Computed values

Within r2SCAN, NaAl(SeO4)2 (space group C2/m) is found to have a gap slope with pressure of 23.9 meV/GPa, a calculated gap slope with log volume of -0.84 eV, a calculated least direct gap slope with log volume of -1.05 eV and a hydrostatic bulk modulus of 35.1 GPa. YCrMoO6 (space group P-31c) was studied in r2SCAN+U, where its gap slope with pressure equals -9.5 meV/GPa, its calculated gap slope with log volume equals 1.50 eV, its calculated least direct gap slope with log volume equals 1.86 eV, its log moment slope with log volume equals 0.10 and its hydrostatic bulk modulus equals 159 GPa. erbium oxysulfide (Er2O2S) (space group P-3m1) was studied in r2SCAN (remark: 4f levels left out), where its gap slope with pressure equals 17.1 meV/GPa, its calculated gap slope with log volume equals -2.34 eV, its calculated least direct gap slope with log volume equals -3.42 eV and its hydrostatic bulk modulus equals 137 GPa. Y3CuSiS7 (space group P6_3) was studied in r2SCAN, where its gap slope with pressure equals -26.8 meV/GPa, its calculated gap slope with log volume equals 1.95 eV, its calculated least direct gap slope with log volume equals 1.47 eV and its hydrostatic bulk modulus equals 72.5 GPa. Within r2SCAN+rVV10, C8H6BrIN2O3 (space group P-1) is found to have a gap slope with pressure of -160 meV/GPa, a calculated gap slope with log volume of 2.07 eV, a calculated least direct gap slope with log volume of 2.07 eV and a hydrostatic bulk modulus of 12.9 GPa. Sr3RhO6 (space group R-3) was studied in r2SCAN, where its gap slope with pressure equals 7.2 meV/GPa, its calculated gap slope with log volume equals -0.70 eV, its calculated least direct gap slope with log volume equals -0.87 eV, its log moment slope with log volume equals 0.11 and its hydrostatic bulk modulus equals 97.2 GPa. Within r2SCAN, CaP2S6 (space group C2/c) is found to have a gap slope with pressure of -86.1 meV/GPa, a calculated gap slope with log volume of 2.16 eV, a calculated least direct gap slope with log volume of 2.30 eV and a hydrostatic bulk modulus of 25.1 GPa. Within r2SCAN+rVV10, Pd2CrO6 (space group P-1) is found to have a gap slope with pressure of -10.2 meV/GPa, a calculated gap slope with log volume of 0.52 eV, a calculated least direct gap slope with log volume of 0.36 eV, a log moment slope with log volume of 0.06 and a hydrostatic bulk modulus of 50.8 GPa. Within r2SCAN, orthorhombic LaScO3 (space group Pnma) is found to have a gap slope with pressure of 10.7 meV/GPa, a calculated gap slope with log volume of -1.79 eV, a calculated least direct gap slope with log volume of -1.79 eV and a hydrostatic bulk modulus of 167 GPa. gold(I) cyanide (AuCN) (space group P6mm) was studied in r2SCAN+rVV10, where its gap slope with pressure equals -267 meV/GPa, its calculated gap slope with log volume equals 6.60 eV, its calculated least direct gap slope with log volume equals 6.17 eV and its hydrostatic bulk modulus equals 24.7 GPa. Within r2SCAN+rVV10, BaMg2MnSe4 (space group Cmcm) is found to have a gap slope with pressure of -42.1 meV/GPa, a calculated gap slope with log volume of 2.19 eV, a calculated least direct gap slope with log volume of 2.87 eV, a log moment slope with log volume of 0.11 and a hydrostatic bulk modulus of 52.0 GPa. Within r2SCAN+U, Y3MnO7 (space group C222_1) is found to have a gap slope with pressure of -2.8 meV/GPa, a calculated gap slope with log volume of 0.43 eV, a calculated least direct gap slope with log volume of 1.01 eV, a log moment slope with log volume of 0.28 and a hydrostatic bulk modulus of 155 GPa.